Simulation summary

We ran LDA on SnO2 in C2/m and found that its density is 6.68 g/cc. When SnO2 (cassiterite, P42/mnm) is measured, the density is 6.99 g/cm³ (gem-quality mineral).
We ran r2SCAN on SnNa2Se3 in Aea2 and found that its volume is 28.4 Å^3/atom.
When BiAgCs2 in Cmcm is calculated with r²SCAN+rVV10, the volume is 42.5 Å^3/atom.
When WBaNa2O5 in Imm2 is calculated with r2SCAN, the net magnetic moment μ is 0.00 μB/atom.
When Ta2CaO6 in P-3 is calculated with r2SCAN, the net magnetic moment μ is 0.00 μB/atom.
We ran r²SCAN+rVV10 on VTlO3 in Cm and found that its net magnetic moment μ is 0.00 μB/atom.
We ran r2SCAN on Rh3CdIn2 in P-3m1 and found that its density is 11.03 g/cc, its energy relative to competing phases is -3 meV atom⁻¹, its cohesive energy is 4.15 eV atom⁻¹ and its N(EF) is 0.20 per eV per atom.
When Pt2KB2 in Cmcm is calculated with r2SCAN, the volume is 20.1 Å^3/atom.